Simulation summary

Q: What does AM05 give for Br1 C1 La1 N2 in P21/m?
A: The heat of formation is -1.30 eV per atom.

Task: estimate the MS2 result for Al1 C1 Zr3 in Pm-3m.
Answer: heat of formation -0.57 eV per atom

Task: estimate the MACE-MPA-0 (machine-learned potential) result for C3 Y2 Zr1 in I4/mmm.
Answer: heat of formation -0.27 eV per atom

Task: estimate the PET-MAD-S 1.6 (machine-learned potential) result for As1 Cd1 P1 Si1 in I212121.
Answer: heat of formation -0.23 eV per atom

Task: estimate the GGA-PBEsol result for B3 N2 P1 in P3m1.
Answer: heat of formation -0.55 eV per atom

Q: What does optPBE-vdW give for Al3N2As in Cm (remark: doubtful: it includes the strain energy of another functional's geometry)?
A: The heat of formation is -0.81 eV per atom.

Q: What does PET-OMat-S (machine-learned potential) give for As4 B1 Ga2 In1 in Cm?
A: The heat of formation is -0.07 eV per atom.

Task: estimate the HSE result for Cl2 Cs1 Li1 in P4/nmm.
Answer: heat of formation -2.01 eV per atom

Q: What does r²SCAN give for Ag1 Ca1 La1 S3 in P21/m?
A: The heat of formation is -1.88 eV per atom.

Task: estimate the SCAN+rVV10 result for Au1 Mg2 Zn3 in R-3m.
Answer: heat of formation -0.39 eV per atom

Task: estimate the DFT-LDA result for W2TiC3 in I4/mmm (remark: doubtful: it includes the strain energy of another functional's geometry).
Answer: heat of formation -0.30 eV per atom

Q: What does DFT-LDA give for In1 O7 Ta1 Y2 in Ama2 (remark: doubtful: it includes the strain energy of another functional's geometry)?
A: The heat of formation is -3.32 eV per atom.

Task: estimate the GGA-PBEsol result for Mg4NbO5 in I4/m.
Answer: heat of formation -2.30 eV per atom

Q: What does PET-MAD-S 1.6 (machine-learned potential) give for Mg2AgZnHg2 in C2/m?
A: The heat of formation is -0.05 eV per atom.

Task: estimate the HSE result for Br2 H1 K1 in R-3m.
Answer: heat of formation -1.12 eV per atom

Task: estimate the GGA-PBEsol result for As2 Be1 Ge2 Mg1 P2 in C2.
Answer: heat of formation -0.20 eV per atom